{"formula": "4H-SiC", "case": "substitutional Cr on the Si site, 4H phase, Si h-site, charge q = 0, 2 unpaired spins", "xc": "PBEsol (partly with r²SCAN force constants) + T-matrix", "remark": "not checked against measurements; leaves out scattering by the defect's spin or reorientation; from a small supercell, whose images affect the defect strongly", "minimum resonant phonon-scattering frequency, sharp or broad, from the phase shifts δ(ω) [THz]": 6.6}
{"formula": "wurtzite AlN", "sg": "P63mc", "case": "Bi on Al's site, charge +2", "xc": "HSE06 (partly with r²SCAN force constants) + T-matrix", "remark": "not checked against measurements; the defect's scattering is probably a little low; a charged defect's resonance can depend on the cell's size; from a small supercell, whose images affect the defect strongly", "minimum resonant phonon-scattering frequency, sharp or broad, from the phase shifts δ(ω) [THz]": 3.1}
{"formula": "GaP", "case": "B interstitial, net charge +1 e", "xc": "HSE06 (partly with r²SCAN force constants) + T-matrix", "remark": "not checked against measurements; the defect's scattering is probably a little low; a charged defect's resonance can depend on the cell's size; from a small supercell, whose images affect the defect strongly", "minimum resonant phonon-scattering frequency, sharp or broad, from the phase shifts δ(ω) [THz]": 1.6}
{"formula": "beta-Si₃N₄", "sg": "P6₃/m", "case": "Pt interstitial, uncharged", "xc": "PBEsol (partly with r²SCAN force constants) + T-matrix", "remark": "not checked against measurements; the change in the bonds probably reaches beyond the atoms calculated; this method makes the pure crystal's conductivity far too high", "minimum resonant phonon-scattering frequency, sharp or broad, from the phase shifts δ(ω) [THz]": 1.5}
{"formula": "C", "sg": "Fd-3m", "case": "As on C's site, charge +1", "xc": "HSE06 (partly with r²SCAN force constants) + T-matrix", "remark": "not checked against measurements; from a small supercell, whose images affect the defect strongly", "minimum resonant phonon-scattering frequency, sharp or broad, from the phase shifts δ(ω) [THz]": 9.3}
{"formula": "GaN", "case": "substitutional Zr on the Ga site, net charge +1 e", "xc": "HSE06 (partly with r²SCAN force constants) + T-matrix", "remark": "not checked against measurements; the defect's scattering is probably a little low; a charged defect's resonance can depend on the cell's size; from a small supercell, whose images affect the defect strongly", "minimum resonant phonon-scattering frequency, sharp or broad, from the phase shifts δ(ω) [THz]": 3.8}
{"formula": "ZnInGaO4", "sg": "R3m", "case": "Zr on Zn's site, ordered model, charge +2", "xc": "PBEsol (partly with r²SCAN force constants) + T-matrix", "remark": "not checked against measurements; the defect's scattering is probably a little low; a charged defect's resonance can depend on the cell's size; the real, disordered material conducts heat much less well", "minimum resonant phonon-scattering frequency, sharp or broad, from the phase shifts δ(ω) [THz]": 2.5}
{"formula": "monoclinic Ga₂O₃", "case": "Fe interstitial, net charge: +3, number of unpaired electrons: 5", "xc": "PBEsol (partly with r²SCAN force constants) + T-matrix", "remark": "not checked against measurements; the defect's scattering is probably a little low; a charged defect's resonance can depend on the cell's size; leaves out scattering by the defect's spin or reorientation; rough, as a distortion around the defect is nearly unstable", "minimum resonant phonon-scattering frequency, sharp or broad, from the phase shifts δ(ω) [THz]": 1.9}
{"formula": "BN", "sg": "F-43m", "case": "As on N's site, charge +2", "xc": "HSE06 (partly with r²SCAN force constants) + T-matrix", "remark": "not checked against measurements; the defect's scattering is probably a little low; a charged defect's resonance can depend on the cell's size; rough, as its electronic state depends on the k-points; the force constants are rough", "minimum resonant phonon-scattering frequency, sharp or broad, from the phase shifts δ(ω) [THz]": 6.4}
{"formula": "MgO", "case": "substitutional C on the Mg site, q = -2, 2S = 2, relaxed to a structure like C_i + adjacent vacancy", "xc": "PBEsol (partly with r²SCAN force constants) + T-matrix", "remark": "not checked against measurements; the defect's scattering is probably a little low; a charged defect's resonance can depend on the cell's size; leaves out scattering by the defect's spin or reorientation", "minimum resonant phonon-scattering frequency, sharp or broad, from the phase shifts δ(ω) [THz]": 2.7}
{"formula": "zinc-blende GeSi", "case": "substitutional Ni on the Si site, ordered structure, neutral charge state", "xc": "r²SCAN + T-matrix", "remark": "not checked against measurements; rough, as its electronic state depends on the k-points; the real, disordered material conducts heat much less well", "minimum resonant phonon-scattering frequency, sharp or broad, from the phase shifts δ(ω) [THz]": 0.97}
{"formula": "Si", "case": "Ta at a substitutional site, net charge: -1, number of unpaired electrons: 2", "xc": "HSE06 (partly with r²SCAN force constants) + T-matrix", "remark": "not checked against measurements; leaves out scattering by the defect's spin or reorientation; from a small supercell, whose images affect the defect strongly", "minimum resonant phonon-scattering frequency, sharp or broad, from the phase shifts δ(ω) [THz]": 2.0}